{"compound": "zincblende GaAs", "space_group": "F-43m", "system": "As_Ga-Sn_Ga associate, charge 0, spin 1/2, about Cs symmetry, nucleus: As with 4 Ga at 2.44 to 2.45 Å, 5.56 Å from the atom with the most spin", "method": "r2SCAN on HSE06 geometries", "arsenic-75 quadrupolar coupling constant C_Q [MHz]": -13.3, "net spin within the atom's Voronoi cell [electrons]": 0.014}